Calculations on Ni8Ru (space group I4/mmm) with r2SCAN+rVV10 yield a shear elastic modulus of 111 GPa and a Young's modulus E of 287 GPa.
Calculations on strontium lutetium oxide (space group Cmcm) with r2SCAN yield a shear elastic modulus of 74 GPa and a Young's modulus E of 188 GPa.